DFT results

- LaCuGa (space group P31m), Pt substituting for Cu (next to 3 Ga and 6 La), 1 in 18: DFT (r2SCAN) D(E) averaged from about 0.4 eV below to about 0.4 eV above E_F 0.529 states/eV per atom
- CaNi2SiAs(100) slab (space group I4mm), d_slab = 6.0 Å: hybrid DFT (HSE06) (remark: doubtful: it includes the strain energy of another functional's geometry) γ_surf 1.2 J/m²
- Al2In4PAs5 (space group P1): PET-OMAD-S+D3(BJ) (machine-learned potential) ΔE_f -0.2 eV per atom
- Lu2CAt2 (space group P-3m1): r2SCAN+D3(BJ) volume per atom 27 Å³/atom
- BaZrAs2O8 (space group C2/m): B3LYP theoretical largest E_g near the Fermi energy 6.078 eV, theoretical ε(lowest unoccupied) − ε(highest occupied) 6.078 eV
- In2Al9GeAs2Sb10 (space group P3m1), middle pair: DFT (r2SCAN) (remark: doubtful) theoretical largest E_g near the Fermi energy 0.257 eV
- LaPdAuGe2, film with its surfaces parallel to the (100) planes, thickness: approx. 9 Å, indexing: ordered cell, substitution: Ag for outermost Au: hybrid DFT (HSE06) D(E) averaged from about 0.2 eV below to about 0.2 eV above E_F 0.450 states/eV per atom
- BaIrPdIn2 (space group P4/nmm): HSEsol+SOC theoretical band gap 0.0 eV
- SrB2C2 (space group I4/mcm): LMBJ theoretical largest E_g near the Fermi energy 0.881 eV, theoretical ε(lowest unoccupied) − ε(highest occupied) 0.881 eV
- Ca2AlGeAs (space group P-1), Pb_As, 1-in-6 replacement: AM05 (remark: doubtful: the moment doesn't fit the electron count, so bands are partly filled on this k-mesh) total magnetization of the cell 0.656 μ_B, largest local spin magnetic moment μ_spin 0.219 μ_B
- MoRu2Ni, film with its surfaces parallel to the (100) planes, film thickness ca. 8 Å, Miller–Bravais indices {11-20} in the underlying hexagonal lattice: hybrid DFT (HSE06) work function φ 4.4 eV
- Ti4GaSn (space group P-6m2), (11-20) surface, 4.6 Å film: rev-vdW-DF2 D(E) averaged from about 0.2 eV below to about 0.2 eV above E_F 1.613 states/eV per atom
- MgIrRhAl (space group F-43m), (110) surface, 4.3 Å film: hybrid DFT (HSE06) D(E) averaged from about 0.2 eV below to about 0.2 eV above E_F 0.468 states/eV per atom
- MgTl2MnF6 (space group Fm-3m), O_F, 1-in-18 replacement: SOGGA theoretical largest E_g near the Fermi energy 0.959 eV, theoretical ε(lowest unoccupied) − ε(highest occupied) 0.728 eV
- K2MgC2O6 (space group R-3m), Ag_Mg, 1-in-4 replacement: optB86b-vdW (remark: doubtful: it includes the strain energy of another functional's geometry) substitution energy E_sub 7.0 eV
- Cs2RuF2I4 (space group I4/mmm): hybrid DFT (HSE06) largest local spin magnetic moment μ_spin 1.743 μ_B
- Sc2S2Se (space group Immm), (100) surface, 14.9 Å film: GAM (remark: doubtful: it includes the strain energy of another functional's geometry) γ_surf 0.8 J/m²
- WV2O5N (space group Cm), middle pair: hybrid DFT (HSE06) D(E) averaged from about 0.4 eV below to about 0.4 eV above E_F 0.001 states/eV per atom, total magnetization of the cell 6 μ_B, largest local spin magnetic moment μ_spin 1.634 μ_B
- Mg2Au3Bi(101) slab (space group P4/mmm), d_slab = 6.3 Å: DFT (r2SCAN) mean NN distance 2.752 angstrom, slab thickness between the outermost nuclei 5.107 angstrom, closest atom–atom distance 2.672 angstrom
- KAg2AlF6 (space group R-3): DFT (PBEsol) a-axis length 5.952 angstrom, unit-cell edge length c 14.06 angstrom
- vanadyl molybdate(010) slab (space group Cm), d_slab = 5.6 Å: BLYP work function φ 5.1 eV
- Ta2V3Ni (space group R-3m), neutral Ta_Ni, 24-atom supercell: DFT (r2SCAN) D(E) averaged from about 0.4 eV below to about 0.4 eV above E_F 0.914 states/eV per atom
- Ti6PdBi (space group Pm-3), neutral Pd vacancy, 32-atom cell: r2SCAN+SOC D(E) averaged from about 0.4 eV below to about 0.4 eV above E_F 1.145 states/eV per atom
- Hf4AlGe7 (space group C2), Si_Al, 1-in-4 replacement: PET-MAD-S 1.6 (machine-learned potential) substitution energy E_sub 0.2 eV
- Pd9ZnBi2 (space group P4/mmm), neutral Pd_Bi, 24 atoms per supercell, pure elements as reference: DFT (PBEsol) E_f 1.4 eV
- HfZrCoSi2 (space group I-4m2), (100) surface, 3.8 Å film: DFT (r2SCAN) (remark: doubtful: it includes the strain energy of another functional's geometry) γ_surf 1.6 J/m²
- Rh2Co4Pt (space group R3m): PET-OMat-S (machine-learned potential) B_0 206 GPa
- Pt5Ni4 (space group C2/m), (001) surface, 22.7 Å film: DFT (r2SCAN) net magnetization 0.6 μ_B/atom
- Mg3La3PdIn2, film with its surfaces parallel to the (10-10) planes, thickness: approx. 13 Å, indexing: ordered cell, substitution: Sn for outermost In: optB86b-vdW work function φ 3.2 eV
- HfRuNiSi2 (space group I-4m2), neutral Ru_Hf, 25-atom supercell: DFT (LDA) D(E) averaged from about 0.4 eV below to about 0.4 eV above E_F 0.520 states/eV per atom
- barium disilicide (space group P4332), Zr_Ba, 1-in-8 replacement: LAK (remark: doubtful: it includes the strain energy of another functional's geometry) substitution energy E_sub 2.1 eV
- NbW3Se8 (space group Pmm2), As_Se (site 2 of 4), 1-in-16 replacement: rev-vdW-DF2 D(E) averaged from about 0.4 eV below to about 0.4 eV above E_F 0.458 states/eV per atom